Calculated properties

| Compound | Symmetry | System | Theory | Remark | Result |
|---|---|---|---|---|---|
| Mg₅STe₄ | Imm2, no. 44 | - | PET-OMat-S+D3(BJ) (machine-learned potential) | - | shear modulus (Hill average) 12.72 GPa; Young's modulus (Hill average) 34.54 GPa; Poisson's ratio (Hill average) 0.357; longitudinal speed of sound in a polycrystal 3.980 km/s; transverse speed of sound in a polycrystal 1.875 km/s; elastic Debye temperature 201.1 K |
| CoV | Pm3̄m, no. 221 | - | WC | - | magnetic moment 0.91 μB/atom |
| ZrTiSe3Te | Cm | -3% biaxial strain in the (100) plane | rev-vdW-DF2 | - | density of states within about 0.2 eV of the Fermi level 0.299 states/eV per atom; energy relative to the unstrained cell 16.52 meV/atom; mean in-plane stress, positive in tension -3.534 GPa |
| HfLaNO₂ | Pmma, no. 51 | at 5 GPa | r2SCAN meta-GGA | - | electron effective mass 0.54 m_e |
| Mg₂AsN₃ | Cmc2₁, no. 36 | - | DD-r2SCANH | - | calculated band gap 4.93 eV |
| Al₄ScY₃O₁₂ | Pm, no. 6 | - | rev-vdW-DF2 | - | calculated band gap 4.67 eV |
| Zn₈HgMgSe₆Te₄ | C2, no. 5 | - | DFT-LDA | - | calculated band gap 0.59 eV |
| La3Ni2N3P2 | I4/mmm | - | MACE-MPA-0 (machine-learned potential) | - | volume 15.6 Å³/atom |
| C₂H₇NS | Cc, no. 9 | - | rVV10 | - | formation energy -0.22 eV/atom |
| SnAuCuAg | Pmmm, no. 47 | - | SG4 | - | formation energy -0.05 eV/atom |
| Sr2Ni3ZnGe4 | P-4m2 | on the lattice of Sr2Pt3ZnGe4 | r2SCAN meta-GGA | - | elastic constant C33 81.41 GPa; elastic constant C44 40.39 GPa; Poisson's ratio (Hill average) 0.239; longitudinal speed of sound in a polycrystal 3.971 km/s; transverse speed of sound in a polycrystal 2.325 km/s; elastic Debye temperature 284.0 K |
| InO | Immm, no. 71 | - | HSE06 hybrid DFT | - | elastic Debye temperature 280.2 K |
| Ir₃Si | I4/mcm, no. 140 | -2% equibiaxial strain in (110) | PET-MAD-S 1.6 (machine-learned potential) | - | energy relative to the unstrained cell 18.92 meV/atom; mean in-plane stress, positive in tension -11.29 GPa |
| Zn₃Li₄ | R3̄m, no. 166 | initial structure: C2/m | WC | without LO-TO splitting | highest zone-center phonon 446 cm-1 |
| Cd₆Mo | Fm3̄m, no. 225 | - | GGA-PBEsol | - | shear modulus (Hill average) 40.10 GPa; Young's modulus (Hill average) 104.2 GPa; elastic constant C11 119.9 GPa; elastic constant C12 69.89 GPa; elastic constant C44 55.05 GPa; Poisson's ratio (Hill average) 0.299 |
| T′-CuLa₂O₄ | - | +3.6% [001]/[110] shear strain | mBEEF | - | density of states within about 0.2 eV of the Fermi level 0.108 states/eV per atom; energy relative to the unstrained cell 2.248 meV/atom; shear stress 1.429 GPa |